Task: estimate the HSE06 result for Br1 Li10 N3 (space group No. 187) (biaxial ε∥ = -1%, (0001) plane).
Answer: calculated bandgap 2.51 eV

Q: What does r2SCAN-L give for B2 CoGa (space group Pm-3m) (+2% biaxial strain in the (111) plane)?
A: The N(E) within ~0.2 eV of EF is 0.723 states/eV per atom, the mean magnitude of the group velocity on the Fermi surface is 2.482 10⁵ m/s, the strain energy per atom is 9.541 meV atom⁻¹ and the mean in-plane stress (negative in compression) is 7.394 GPa.

Task: estimate the r²SCAN result for Ca3 Ge4 Sr1 (space group No. 8) (uniaxial strain ε = -2% along [100]).
Answer: longest Ge–X distance (X = first-shell neighbor) 2.618 Å and average transverse strain 0.428 %

Q: What does r²SCAN give for Ba4 P1 Sb1 (space group No. 123)?
A: The N(E) within ~0.2 eV of EF is 0.552 states/eV per atom, the unscreened plasma energy averaged over polarisation directions is 2.206 eV, the Drude plasma frequency for light polarized in the basal plane is 2.160 eV, the intraband plasma energy for polarisation parallel to the c axis is 2.296 eV, the orientationally averaged ρλ figure of merit is 42.49 10⁻¹⁶ Ω m² and the resistivity–mean free path product in the basal plane is 43.09 10⁻¹⁶ Ω m².